First-principles data

Task: estimate the PBE+D3(BJ) result for Sb2STe2 [R3m] (remark: without LO-TO splitting).
Answer: highest zone-center phonon 210 cm⁻¹

Q: What does HSE06@PBE give for Cd2SSe(010) [Pmc21] (film thickness 21.9 Å)?
A: The ionization energy is 6.3 eV.

Task: estimate the r2SCAN result for B substituting for C in HfZr3CN3 [P3m1] (1 in 4).
Answer: lattice constant a 3.206 Å, lattice constant c 11.04 Å, mean distance from the doped site to its 6 nearest neighbours 2.326 Å and change in volume per atom 0.754 %

Task: estimate the EAM (force field) result for TaW3 [Cmmm] (remark: without LO-TO splitting).
Answer: highest zone-center phonon 222 cm⁻¹

Q: What does LDA give for NbWS2Se2 [P-6m2] (remark: doubtful)?
A: The density of states within about 0.4 eV of the Fermi level is 0.411 states/eV per atom.

Q: What does PBE+D3(BJ) give for AlIn2GaAs2Sb2 [Pmm2] (remark: doubtful: it includes the strain energy of another functional's geometry)?
A: The energy of mixing from In3GaAs2Sb2 and Al3GaAs2Sb2 in the Pmm2 structure is 6.193 meV/atom.

Task: estimate the PBEsol result for a F dopant on an O site (next to 1 Nb and 2 V) in VNbO4 [Imm2] (x_F = 6.25%).
Answer: lattice constant a 3.940 Å, lattice constant b 6.067 Å, lattice constant c 8.952 Å, mean distance from the doped site to its 3 nearest neighbours 2.131 Å and change in volume per atom 1.603 %

Q: What does PBEsol give for a P dopant on a Te site (next to 4 Cd) in Cd2HgTe3 [I-4m2] (1/15 substitution)?
A: The lattice constant a is 4.563 Å, the lattice constant c is 19.29 Å, the mean distance from the doped site to its 4 nearest neighbours is 2.493 Å and the change in volume per atom is -2.419 %.

Q: What does PBEsol give for a Ge dopant on a P site in hexagonal Li3P (25% Ge doping, +2% biaxial strain in the (0001) plane)?
A: The lattice constant a is 4.314 Å, the lattice constant c is 7.671 Å, the mean distance from the doped site to its 11 nearest neighbours is 2.731 Å and the change in volume per atom is 2.328 %.

Task: estimate the PBEsol result for neutral Al on the Co site in Mn2CoAl [F-43m] (32-atom simulation cell) (remark: doubtful).
Answer: net spin moment of the cell 16 μB and largest spin moment on one atom 2.362 μB

Q: What does PET-MAD-S 1.6 (machine-learned potential) give for TiTaSiGe(010) [Cm] (film thickness 3.6 Å)?
A: The surface energy is 1.8 J/m².

Task: estimate the PBE result for cubic InN.
Answer: lattice constant a 5.041 Å
In the lab, it shows a = 4.98 Å (3C, 298 K).

Q: What does PBE give for Co4SiV [Pmc21] (remark: doubtful: it includes the strain energy of another functional's geometry)?
A: The formation energy is -0.3 eV per atom.

Task: estimate the MACE-MPA-0 (machine-learned potential) result for LuInScAlO6 [R3].
Answer: volume 12 Å³ per atom

Task: estimate the HSE06 result for a Hf dopant on a Nb site (site 1 of 2) in TaNb2BiO10 [Amm2] (1/4 substitution).
Answer: calculated gap between filled and empty levels 0.681 eV, net spin moment of the cell 1 μB and largest spin moment on one atom 0.235 μB

Q: What does LDA give for SrScSi4 [I-4m2] (remark: doubtful: it includes the strain energy of another functional's geometry)?
A: The formation energy is -0.4 eV per atom.

Task: estimate the PBE result for a C dopant on a N site (next to 2 Mg and 3 Ti) in MgTiN2 [Pnma] (1/16 substitution) (remark: doubtful).
Answer: net spin moment of the cell 0.184 μB and largest spin moment on one atom 0.040 μB

Q: What does HSEsol give for a S dopant on a Se site (next to 3 Cd and 1 Hg) in CdHgSe2 [P3m1] (1/18 substitution)?
A: The calculated widest gap near the Fermi level is 0.496 eV and the calculated gap between filled and empty levels is 0.496 eV.

Task: estimate the HSE06@PBE result for LuTaO4 [Cmmm].
Answer: calculated band gap 4.6 eV

Task: estimate the r2SCAN result for ZrTi3Re8 [P3m1].
Answer: calculated band gap 0.0 eV

Q: What does PBEsol give for the neutral W vacancy (site 1 of 2) in WN [P63/mmc] (32-atom simulation cell)?
A: The density of states within about 0.4 eV of the Fermi level is 0.332 states/eV per atom.

Task: estimate the PBE+D3(BJ) result for the (10-10) surface of LiI [P63mc] (4.0 Å film).
Answer: electron affinity 1.8 eV
In experiments on LiI (Fm-3m), the electron affinity is 1.4 eV.

Task: estimate the r2SCAN result for a N dopant on an O site in cubic perovskite BaMoO3 (x_N = 16.7%).
Answer: density of states within about 0.4 eV of the Fermi level 0.347 states/eV per atom

Q: What does PBEsol give for MgCd2ZnS4(11-20) [P3m1] (film thickness 10.0 Å)?
A: The mean distance to the nearest neighbour is 2.389 Å, the distance between the film's outermost nuclei is 8.592 Å and the shortest distance between two atoms is 2.242 Å.